DFT results

## pristine Mo(110), surface Mo atom (bonded to 10 Mo, and to Cl of the adsorbate; level with the adsorbate-free surface's top heavy atom; one of 4 alike) beside reacted TiCl4 (split into Cl2Ti (on Mo) and 2 × Cl (on Mo)), coverage = 0.89/nm2
r2SCAN ΔSCF on r2SCAN+rVV10 geometries results
remark: its lab check passed, but had no case like this; other products may be lower
Mo 3d5/2 BE (vs. E_F, one-point calibration to experiment): 227.73 eV
ΔBE(Mo 3d5/2) vs. the substrate peak: -0.17 eV
initial-state contribution to the substrate-referenced molybdenum 3d5/2 binding-energy shift: -0.06 eV
Mo 3d5/2 core-level shift from the substrate line (final-state part only): -0.11 eV